Simulation summary

| Formula | Symmetry | Method | Result |
|---|---|---|---|
| orthorhombic TiHf2MgN4 | Imma, #74 | DFT-r2SCAN | shortest Ti–N bond length 2.19 Å; shortest Hf–N bond length 2.20 Å; shortest Mg–N bond length 2.20 Å |
| monoclinic CoK2I4 | P2_1/m, #11 | r2SCAN+U+rVV10 | shortest Co–I bond length 2.61 Å; shortest K–I bond length 3.47 Å |
| tetragonal MnBa3O5 | I4/mcm, #140 | r2SCAN+U | shortest Mn–O bond length 1.77 Å; shortest Ba–O bond length 2.66 Å |
| orthorhombic Ti | Ibam, #72 | DFT-r2SCAN | minimum Ti–Ti interatomic distance 2.72 Å |
| RhPdZn2 | P4/mmm | DFT-r2SCAN | shortest Pd–Zn bond length 2.60 Å; shortest Rh–Zn bond length 2.60 Å |
| cubic NdNaFr2Br6 | Fm-3m, #225 | r2SCAN+rVV10 | shortest Na–Br bond length 2.85 Å; shortest Nd–Br bond length 2.86 Å; shortest Fr–Br bond length 4.04 Å |
| trigonal TcNaKBr6 | P-31c, #163 | r2SCAN+rVV10 | shortest Tc–Br bond length 2.52 Å; shortest Na–Br bond length 2.91 Å; shortest K–Br bond length 3.21 Å |
| Ag2CmO4 | C2/c | DFT-r2SCAN | shortest Ag–O bond length 2.01 Å; nearest-neighbour distance d(Cm–O) 2.44 Å |
| LaNi2GeP | I4mm | DFT-r2SCAN | shortest Ni–P bond length 2.29 Å; shortest Ni–Ge bond length 2.37 Å; shortest La–Ni bond length 3.13 Å |
| orthorhombic YbLaSe3 | Cmcm, #63 | r2SCAN+rVV10 | shortest Yb–Se bond length 2.73 Å; shortest La–Se bond length 2.97 Å |
| rhombohedral CrAgTe2 | R3m, #160 | r2SCAN+rVV10 | shortest Ag–Te bond length 2.68 Å; shortest Cr–Te bond length 2.73 Å |
| LaMgGa2Al2 | P-3m1 | DFT-r2SCAN | shortest Ga–Al bond length 2.62 Å; shortest Mg–Al bond length 2.93 Å; shortest La–Ga bond length 3.29 Å |
| tetragonal NiLaAsN | P4/nmm, #129 | DFT-r2SCAN | shortest As–N bond length 1.91 Å; shortest Ni–As bond length 2.31 Å; shortest La–N bond length 2.41 Å |
| rhombohedral Ir2NiBa | R3m, #160 | DFT-r2SCAN | minimum Ir–Ir interatomic distance 2.51 Å; shortest Ni–Ir bond length 2.53 Å; shortest Ba–Ni bond length 3.01 Å |
| hexagonal Al9Ir2Ba | P6/mmm, #191 | DFT-r2SCAN | shortest Ir–Al bond length 2.35 Å; shortest Ba–Al bond length 3.63 Å |
| monoclinic CoY2Ca | C2/m, #12 | DFT-r2SCAN | shortest Y–Co bond length 2.81 Å; minimum Ca–Ca interatomic distance 3.61 Å |
| orthorhombic AlCu2YSr2O7 | Ima2, #46 | DFT-r2SCAN | shortest Al–O bond length 1.75 Å; shortest Cu–O bond length 1.92 Å; shortest Y–O bond length 2.35 Å; shortest Sr–O bond length 2.45 Å |
| rhombohedral SnU3Cs3S8 | R-3m, #166 | r2SCAN+rVV10 | shortest U–S bond length 2.73 Å; shortest Sn–S bond length 2.88 Å; shortest Cs–S bond length 3.48 Å |
| orthorhombic ZnFeMg14 | Amm2, #38 | DFT-r2SCAN | shortest Mg–Fe bond length 2.93 Å; shortest Mg–Zn bond length 2.94 Å; minimum Mg–Mg interatomic distance 3.02 Å |
| triclinic HgYNa2F8 | P-1, #2 | DFT-r2SCAN | shortest Hg–F bond length 2.08 Å; shortest Y–F bond length 2.20 Å; shortest Na–F bond length 2.28 Å |
| monoclinic ordered KTe0.5Se1.5 | P2_1/c, #14 | r2SCAN+rVV10 | shortest Te–Se bond length 2.50 Å; shortest K–Se bond length 3.26 Å |
| La2Ir3In5 | Cmc21 | DFT-r2SCAN | shortest Ir–In bond length 2.75 Å; shortest La–Ir bond length 2.79 Å |
| tetragonal Al3In4MgBa2 | P-4m2, #115 | DFT-r2SCAN | shortest In–Al bond length 2.75 Å; shortest Mg–In bond length 2.89 Å; shortest Ba–Al bond length 3.63 Å |
| monoclinic SnTl2Rb2Cl6 | C2/m, #12 | r2SCAN+rVV10 | shortest Sn–Cl bond length 2.85 Å; shortest Tl–Cl bond length 3.13 Å; shortest Rb–Cl bond length 3.22 Å |